Computed values

MoO(OH)I₂* dissociation into MoOI₂* and OH* on Mo(111); harmonic transition-state theory on rev-vdW-DF2 (remark: this method missed its lab check on barriers; the barrier may be far too high, as the path may not begin at the reactant's lowest pose; only an estimate, as no saddle converged); log10 k_f(200 °C) in s⁻¹ 2.5; log10 k_f(300 °C) in s⁻¹ 4.3; log10 k_f(400 °C) in s⁻¹ 5.6